Relaxed structures from a DFT study of TaH(NH2)Cp2 adsorbed on N-terminated ε-TaN(10-11)

They can include metastable forms and reference structures, such as a clean host or a free molecule. Learned potentials proposed many of the starting structures, and made any amorphous part.

A slab (C10H13N85Ta85), relaxed in rev-vdW-DF2 with the first 98 atoms held:
193
Lattice="14.9646 0 0 -5.2147 13.088 0 0 0 27.5" pbc="T T F"
N 11.251 1.442 6
N 1.955 3.312 6
N 7.623 5.182 6
N -1.673 7.051 6
N 3.996 8.921 6
N 9.664 10.791 6
N 0.368 12.661 6
Ta 7.607 0.112 6.553
Ta 13.276 1.981 6.553
Ta 3.98 3.851 6.553
Ta 9.648 5.721 6.553
Ta 0.352 7.59 6.553
Ta 6.02 9.46 6.553
Ta -3.276 11.33 6.553
N 3.023 0.073 6.961
Ta 1.599 1.541 6.961
N 8.692 1.943 6.961
Ta 7.267 3.411 6.961
N -0.604 3.812 6.961
Ta -2.029 5.281 6.961
N 5.064 5.682 6.961
Ta 3.64 7.15 6.961
N 10.732 7.552 6.961
Ta 9.308 9.02 6.961
N 1.436 9.422 6.961
Ta 0.012 10.89 6.961
N 7.105 11.291 6.961
Ta 5.68 12.76 6.961
Ta 4.886 1.101 7.369
Ta 10.555 2.971 7.369
Ta 1.259 4.841 7.369
Ta 6.927 6.711 7.369
Ta -2.369 8.58 7.369
Ta 3.3 10.45 7.369
Ta 8.968 12.32 7.369
N -0.182 1.239 7.922
N 5.487 3.109 7.922
N 11.155 4.979 7.922
N 1.859 6.848 7.922
N 7.527 8.718 7.922
N -1.769 10.588 7.922
N 3.9 12.457 7.922
N 6.716 0.673 8.447
N 12.385 2.542 8.447
N 3.089 4.412 8.447
N 8.757 6.282 8.447
N -0.539 8.151 8.447
N 5.129 10.021 8.447
N -4.167 11.891 8.447
Ta 8.741 1.212 9
Ta -0.555 3.081 9
Ta 5.113 4.951 9
Ta 10.782 6.821 9
Ta 1.486 8.69 9
Ta 7.154 10.56 9
Ta -2.142 12.43 9
Ta 12.029 0.772 9.408
N 4.157 1.173 9.408
Ta 2.733 2.641 9.408
N 9.826 3.043 9.408
Ta 8.401 4.511 9.408
N 0.529 4.912 9.408
Ta -0.895 6.381 9.408
N 6.198 6.782 9.408
Ta 4.773 8.251 9.408
N -3.098 8.652 9.408
Ta 10.442 10.12 9.408
N 2.57 10.521 9.408
Ta 1.146 11.99 9.408
N 8.239 12.391 9.408
Ta 0.352 0.332 9.816
Ta 6.02 2.201 9.816
Ta 11.689 4.071 9.816
Ta 2.393 5.941 9.816
Ta 8.061 7.811 9.816
Ta -1.235 9.68 9.816
Ta 4.433 11.55 9.816
N 10.248 0.469 10.369
N 0.952 2.339 10.369
N 6.62 4.209 10.369
N 12.289 6.078 10.369
N 2.993 7.948 10.369
N 8.661 9.818 10.369
N -0.635 11.688 10.369
N 7.85 1.772 10.894
N -1.446 3.642 10.894
N 4.223 5.512 10.894
N 9.891 7.382 10.894
N 0.595 9.251 10.894
N 6.263 11.121 10.894
N -3.033 12.991 10.894
Ta 4.206 0.442 11.447
Ta 9.875 2.312 11.447
Ta 0.579 4.181 11.447
Ta 6.247 6.051 11.447
Ta -3.049 7.921 11.447
Ta 2.619 9.79 11.447
Ta 8.288 11.66 11.447
Ta 13.187 1.865 11.849
N 5.278 2.284 11.837
Ta -3.367 11.212 11.85
Ta 7.515 0.005 11.865
N 14.596 0.392 11.855
Ta 3.869 3.747 11.853
N 10.961 4.133 11.857
Ta 9.543 5.601 11.857
N 1.668 6.002 11.852
Ta 0.259 7.476 11.855
N 7.343 7.869 11.855
Ta 5.927 9.344 11.851
N -1.945 9.745 11.86
N 3.704 11.611 11.867
Ta 1.479 1.428 12.266
Ta 7.159 3.292 12.289
Ta 12.823 5.168 12.262
Ta 3.523 7.045 12.259
Ta 9.199 8.906 12.264
Ta -0.086 10.797 12.275
Ta 5.58 12.639 12.256
N 11.405 1.571 12.784
N 2.083 3.439 12.792
N 7.757 5.289 12.821
N -1.532 7.183 12.797
N 4.138 9.059 12.802
N 9.808 10.918 12.793
N 0.494 12.826 12.778
N -0.331 4.706 13.325
N 5.339 6.584 13.296
N 11.022 8.439 13.337
N 7.403 12.172 13.322
N 3.28 0.949 13.387
N 8.989 2.813 13.37
N 1.735 10.326 13.415
Ta 5.315 1.592 13.851
Ta 11.071 3.45 13.935
Ta 1.739 5.318 13.932
Ta 7.438 7.187 13.924
Ta -1.859 9.1 13.932
Ta 3.813 10.94 13.947
Ta 9.456 12.809 13.925
N 0.746 1.538 14.324
Ta -0.724 2.92 14.272
Ta 4.895 4.846 14.28
N 12.112 5.279 14.324
Ta 10.609 6.621 14.255
N 2.818 7.138 14.318
Ta 1.314 8.48 14.256
N 8.484 9.018 14.318
Ta 6.989 10.376 14.267
N -0.813 10.905 14.309
Ta -2.337 12.213 14.257
N 4.958 12.702 14.284
Ta 8.699 1.02 14.446
N 6.351 3.431 14.367
Ta 11.961 0.732 14.589
Ta 2.575 2.596 14.614
Ta -0.967 6.346 14.592
Ta 4.728 8.183 14.59
Ta 10.369 10.078 14.59
Ta 1.076 11.993 14.645
Ta 8.329 4.394 14.698
N 6.759 0.871 15.117
N 8.879 6.302 15.126
N 12.492 2.561 15.166
N 3.159 4.452 15.164
N -0.437 8.168 15.152
N 5.266 9.997 15.163
N -4.085 11.908 15.161
H 8.539 2.575 15.78
N 4.365 1.982 15.978
C 2.861 11.758 16.138
H 3.408 10.818 16.341
Ta 6.672 2.522 16.361
H 4.19 1.112 16.492
H 4.109 2.789 16.562
C 3.605 13.026 16.559
H 7.915 5.469 16.822
C 1.491 11.826 16.831
H 4.66 12.873 16.826
H 5.224 5.308 16.908
C 7.36 4.579 17.145
H 1.047 10.901 17.227
C 5.907 4.555 17.298
C 7.993 0.546 17.609
C 1.573 12.964 17.747
C 7.887 3.601 18.089
H 8.943 3.407 18.259
C 5.596 3.587 18.305
H 8.422 1.206 18.354
H 6.046 0.064 18.527
H 4.599 3.332 18.661
C 6.796 3.031 18.791
H 6.857 2.248 19.544

A slab (C10H13N85Ta85), relaxed in rev-vdW-DF2 with the first 98 atoms held:
193
Lattice="14.9646 0 0 -5.2147 13.088 0 0 0 27.5" pbc="T T F"
N 11.251 1.442 6
N 1.955 3.312 6
N 7.623 5.182 6
N -1.673 7.051 6
N 3.996 8.921 6
N 9.664 10.791 6
N 0.368 12.661 6
Ta 7.607 0.112 6.553
Ta 13.276 1.981 6.553
Ta 3.98 3.851 6.553
Ta 9.648 5.721 6.553
Ta 0.352 7.59 6.553
Ta 6.02 9.46 6.553
Ta -3.276 11.33 6.553
N 3.023 0.073 6.961
Ta 1.599 1.541 6.961
N 8.692 1.943 6.961
Ta 7.267 3.411 6.961
N -0.604 3.812 6.961
Ta -2.029 5.281 6.961
N 5.064 5.682 6.961
Ta 3.64 7.15 6.961
N 10.732 7.552 6.961
Ta 9.308 9.02 6.961
N 1.436 9.422 6.961
Ta 0.012 10.89 6.961
N 7.105 11.291 6.961
Ta 5.68 12.76 6.961
Ta 4.886 1.101 7.369
Ta 10.555 2.971 7.369
Ta 1.259 4.841 7.369
Ta 6.927 6.711 7.369
Ta -2.369 8.58 7.369
Ta 3.3 10.45 7.369
Ta 8.968 12.32 7.369
N -0.182 1.239 7.922
N 5.487 3.109 7.922
N 11.155 4.979 7.922
N 1.859 6.848 7.922
N 7.527 8.718 7.922
N -1.769 10.588 7.922
N 3.9 12.457 7.922
N 6.716 0.673 8.447
N 12.385 2.542 8.447
N 3.089 4.412 8.447
N 8.757 6.282 8.447
N -0.539 8.151 8.447
N 5.129 10.021 8.447
N -4.167 11.891 8.447
Ta 8.741 1.212 9
Ta -0.555 3.081 9
Ta 5.113 4.951 9
Ta 10.782 6.821 9
Ta 1.486 8.69 9
Ta 7.154 10.56 9
Ta -2.142 12.43 9
Ta 12.029 0.772 9.408
N 4.157 1.173 9.408
Ta 2.733 2.641 9.408
N 9.826 3.043 9.408
Ta 8.401 4.511 9.408
N 0.529 4.912 9.408
Ta -0.895 6.381 9.408
N 6.198 6.782 9.408
Ta 4.773 8.251 9.408
N -3.098 8.652 9.408
Ta 10.442 10.12 9.408
N 2.57 10.521 9.408
Ta 1.146 11.99 9.408
N 8.239 12.391 9.408
Ta 0.352 0.332 9.816
Ta 6.02 2.201 9.816
Ta 11.689 4.071 9.816
Ta 2.393 5.941 9.816
Ta 8.061 7.811 9.816
Ta -1.235 9.68 9.816
Ta 4.433 11.55 9.816
N 10.248 0.469 10.369
N 0.952 2.339 10.369
N 6.62 4.209 10.369
N 12.289 6.078 10.369
N 2.993 7.948 10.369
N 8.661 9.818 10.369
N -0.635 11.688 10.369
N 7.85 1.772 10.894
N -1.446 3.642 10.894
N 4.223 5.512 10.894
N 9.891 7.382 10.894
N 0.595 9.251 10.894
N 6.263 11.121 10.894
N -3.033 12.991 10.894
Ta 4.206 0.442 11.447
Ta 9.875 2.312 11.447
Ta 0.579 4.181 11.447
Ta 6.247 6.051 11.447
Ta -3.049 7.921 11.447
Ta 2.619 9.79 11.447
Ta 8.288 11.66 11.447
N 14.596 0.41 11.835
Ta 13.173 1.871 11.844
N 5.288 2.263 11.855
Ta 3.872 3.736 11.857
N 10.962 4.134 11.86
Ta 9.549 5.603 11.856
N 1.671 6.001 11.855
Ta 0.258 7.472 11.853
N 7.339 7.872 11.858
Ta 5.924 9.344 11.853
N -1.967 9.753 11.858
Ta -3.388 11.22 11.851
N 3.714 11.613 11.857
Ta 2.302 13.086 11.851
Ta 1.497 1.447 12.271
Ta 7.15 3.294 12.274
Ta 12.82 5.173 12.265
Ta 3.525 7.043 12.265
Ta 9.199 8.914 12.267
Ta -0.095 10.778 12.265
Ta 5.565 12.647 12.266
N 11.384 1.573 12.793
N 2.091 3.438 12.813
N 7.762 5.307 12.8
N -1.53 7.186 12.792
N 4.141 9.054 12.795
N 9.789 10.927 12.812
N 0.52 12.796 12.789
N 8.97 2.829 13.338
N -0.323 4.717 13.321
N 5.338 6.569 13.329
N 11.014 8.437 13.343
N 1.723 10.302 13.326
N 3.339 0.985 13.387
N 7.387 12.178 13.359
Ta 5.409 1.574 13.92
Ta 11.04 3.46 13.939
Ta 1.767 5.313 13.932
Ta 7.415 7.203 13.932
Ta -1.868 9.081 13.934
Ta 3.805 10.947 13.927
Ta 9.443 12.816 13.881
N 0.706 1.549 14.231
Ta -0.736 2.936 14.241
Ta 8.583 1.037 14.28
N 6.423 3.414 14.344
Ta 4.925 4.775 14.259
N 12.103 5.286 14.326
Ta 10.608 6.636 14.272
N 2.812 7.16 14.322
Ta 1.313 8.509 14.274
N 8.458 8.998 14.307
Ta 6.989 10.364 14.281
N -0.797 10.89 14.326
Ta -2.264 12.277 14.297
N 4.849 12.764 14.325
Ta 11.943 0.742 14.577
Ta 8.323 4.481 14.608
Ta -0.968 6.352 14.594
Ta 4.704 8.22 14.594
Ta 1.099 11.939 14.586
Ta 10.355 10.021 14.656
Ta 2.585 2.501 14.759
N 3.192 4.444 15.12
N 6.823 0.68 15.167
N 12.502 2.574 15.159
N 8.849 6.302 15.165
N -0.44 8.172 15.165
N 5.237 10.045 15.167
N -4.084 11.935 15.174
H 13.827 0.197 15.527
C 2.986 0.359 16.296
C 3.861 1.578 16.487
H -1.677 12.514 16.561
H 4.937 1.531 16.67
N 10.175 10.082 16.845
Ta 9.685 12.211 16.799
C 1.689 0.55 17.116
C 3.01 2.552 17.117
H 6.442 12.386 17.085
C 1.699 2.066 17.193
H -3.84 9.893 17.192
H 9.548 9.425 17.315
H 3.322 3.552 17.407
H 13.061 1.595 17.55
H 0.874 2.667 17.581
C 7.352 12.493 17.678
C 13.286 0.609 17.956
H 1.889 0.175 18.162
H 7.659 10.397 18.377
C 7.977 11.437 18.39
C 14.332 0.293 18.856
C 9.075 11.982 19.119
H 0.081 0.999 19.271
H 9.739 11.433 19.781

A slab (C10H13N85Ta85), relaxed in rev-vdW-DF2 with the first 98 atoms held:
193
Lattice="14.9646 0 0 -5.2147 13.088 0 0 0 27.5" pbc="T T F"
N 11.251 1.442 6
N 1.955 3.312 6
N 7.623 5.182 6
N -1.673 7.051 6
N 3.996 8.921 6
N 9.664 10.791 6
N 0.368 12.661 6
Ta 7.607 0.112 6.553
Ta 13.276 1.981 6.553
Ta 3.98 3.851 6.553
Ta 9.648 5.721 6.553
Ta 0.352 7.59 6.553
Ta 6.02 9.46 6.553
Ta -3.276 11.33 6.553
N 3.023 0.073 6.961
Ta 1.599 1.541 6.961
N 8.692 1.943 6.961
Ta 7.267 3.411 6.961
N -0.604 3.812 6.961
Ta -2.029 5.281 6.961
N 5.064 5.682 6.961
Ta 3.64 7.15 6.961
N 10.732 7.552 6.961
Ta 9.308 9.02 6.961
N 1.436 9.422 6.961
Ta 0.012 10.89 6.961
N 7.105 11.291 6.961
Ta 5.68 12.76 6.961
Ta 4.886 1.101 7.369
Ta 10.555 2.971 7.369
Ta 1.259 4.841 7.369
Ta 6.927 6.711 7.369
Ta -2.369 8.58 7.369
Ta 3.3 10.45 7.369
Ta 8.968 12.32 7.369
N -0.182 1.239 7.922
N 5.487 3.109 7.922
N 11.155 4.979 7.922
N 1.859 6.848 7.922
N 7.527 8.718 7.922
N -1.769 10.588 7.922
N 3.9 12.457 7.922
N 6.716 0.673 8.447
N 12.385 2.542 8.447
N 3.089 4.412 8.447
N 8.757 6.282 8.447
N -0.539 8.151 8.447
N 5.129 10.021 8.447
N -4.167 11.891 8.447
Ta 8.741 1.212 9
Ta -0.555 3.081 9
Ta 5.113 4.951 9
Ta 10.782 6.821 9
Ta 1.486 8.69 9
Ta 7.154 10.56 9
Ta -2.142 12.43 9
Ta 12.029 0.772 9.408
N 4.157 1.173 9.408
Ta 2.733 2.641 9.408
N 9.826 3.043 9.408
Ta 8.401 4.511 9.408
N 0.529 4.912 9.408
Ta -0.895 6.381 9.408
N 6.198 6.782 9.408
Ta 4.773 8.251 9.408
N -3.098 8.652 9.408
Ta 10.442 10.12 9.408
N 2.57 10.521 9.408
Ta 1.146 11.99 9.408
N 8.239 12.391 9.408
Ta 0.352 0.332 9.816
Ta 6.02 2.201 9.816
Ta 11.689 4.071 9.816
Ta 2.393 5.941 9.816
Ta 8.061 7.811 9.816
Ta -1.235 9.68 9.816
Ta 4.433 11.55 9.816
N 10.248 0.469 10.369
N 0.952 2.339 10.369
N 6.62 4.209 10.369
N 12.289 6.078 10.369
N 2.993 7.948 10.369
N 8.661 9.818 10.369
N -0.635 11.688 10.369
N 7.85 1.772 10.894
N -1.446 3.642 10.894
N 4.223 5.512 10.894
N 9.891 7.382 10.894
N 0.595 9.251 10.894
N 6.263 11.121 10.894
N -3.033 12.991 10.894
Ta 4.206 0.442 11.447
Ta 9.875 2.312 11.447
Ta 0.579 4.181 11.447
Ta 6.247 6.051 11.447
Ta -3.049 7.921 11.447
Ta 2.619 9.79 11.447
Ta 8.288 11.66 11.447
N 14.587 0.416 11.827
Ta 13.165 1.873 11.842
N 5.292 2.268 11.848
Ta 3.869 3.733 11.861
N 10.965 4.133 11.86
Ta 9.553 5.604 11.855
N 1.672 6 11.863
Ta 0.26 7.474 11.855
N 7.338 7.873 11.858
Ta 5.919 9.343 11.851
N -1.97 9.758 11.865
Ta -3.385 11.227 11.865
N 3.713 11.613 11.858
Ta 2.3 13.083 11.85
Ta 1.494 1.439 12.259
Ta 7.157 3.3 12.265
Ta 12.82 5.178 12.266
Ta 3.529 7.032 12.271
Ta 9.202 8.915 12.266
Ta -0.103 10.784 12.27
Ta 5.567 12.648 12.267
N 11.383 1.569 12.803
N 2.082 3.438 12.805
N 7.764 5.31 12.793
N -1.529 7.193 12.796
N 4.137 9.05 12.797
N 9.792 10.933 12.808
N 0.516 12.791 12.78
N 3.32 0.942 13.338
N 8.971 2.826 13.337
N -0.326 4.717 13.322
N 5.342 6.554 13.346
N 1.718 10.305 13.335
N 11.021 8.447 13.362
N 7.384 12.177 13.353
Ta 5.395 1.596 13.911
Ta 11.049 3.455 13.94
Ta 1.767 5.31 13.946
Ta 7.413 7.207 13.928
Ta -1.864 9.103 13.942
Ta 3.798 10.945 13.931
Ta 9.453 12.82 13.87
N 0.704 1.564 14.215
Ta -0.738 2.935 14.24
Ta 8.559 1.036 14.278
N 6.433 3.424 14.322
Ta 4.907 4.746 14.276
N 12.108 5.289 14.327
Ta 10.606 6.634 14.269
N 2.811 7.142 14.33
Ta 1.316 8.506 14.278
N 8.456 9.001 14.291
Ta 6.992 10.373 14.278
N -0.799 10.92 14.338
N 4.841 12.768 14.318
Ta -2.294 12.325 14.436
Ta 11.932 0.722 14.603
Ta 8.33 4.478 14.595
Ta -0.965 6.353 14.593
Ta 4.704 8.22 14.597
Ta 1.068 11.948 14.586
Ta 2.662 2.489 14.679
Ta 10.331 10.039 14.669
N 6.797 0.694 15.166
N 12.497 2.572 15.155
N 3.172 4.377 15.167
N 8.847 6.304 15.158
N -0.441 8.18 15.162
N 5.236 10.048 15.165
N -4.158 11.958 15.217
H 13.829 0.312 15.475
C 2.538 0.884 16.439
H -0.648 12.952 16.609
H 3.027 1.871 16.744
H 6.146 12.843 16.67
C -1.729 12.859 16.741
N 9.938 9.957 16.797
Ta 9.412 12.118 16.777
H 9.2 9.296 17.057
C 1.296 0.572 17.309
H 10.768 9.73 17.348
C 7.03 12.659 17.304
H 6.834 10.445 17.556
C -2.322 11.937 17.591
H 13.061 1.608 17.767
C 7.322 11.372 17.848
H 0.912 1.428 17.874
H -1.827 11.03 17.947
C 13.05 0.54 17.974
C -3.617 12.383 18.008
C 8.289 11.553 18.871
C 8.604 12.938 18.94
H -3.907 12.139 19.034
H 8.722 10.768 19.485
H 14.54 0.309 19.609
